DFT results

| Compound | System | Method | Remark | Highest H vibrational frequency in the harmonic approximation [cm^-1] | H Bader charge [e] |
|---|---|---|---|---|---|
| interstitial H in amorphous In-Ti oxide (In:Ti = 5:1) | charge -1, with H bonded to In at 1.84 Å, In at 1.88 Å, and 2.60 Å from the nearest O | r²SCAN | a learned potential made the glass; this method's wavenumbers just missed their lab check | 1780 | -0.45 |
| V_O filled by one H in amorphous In-Al-O, In:Al = 2:1 | charge state -1, H bonded to In (1.78 Å), closest O 2.73 Å away from H | r²SCAN | a learned potential made the glass; this method's wavenumbers just missed their lab check | 1539 | -0.44 |
| H_O (one H on an O site) in amorphous In-Ga-Mg oxide with In:Ga:Mg = 1:1:1 | H bound to Mg/In at 1.88/1.95 Å, q = -1, no O closer to H than the one at 2.38 Å | r²SCAN | a learned potential made the glass; this method's wavenumbers just missed their lab check | 1482 | -0.65 |
| hydrogen interstitial defect in a-In-Sn-O, In/Sn = 5/1 | H bound to Sn/In at 1.80/2.40 Å, q = -1, no O closer to H than the one at 2.67 Å | r²SCAN | a learned potential made the glass; this method's wavenumbers just missed their lab check | 1554 | -0.45 |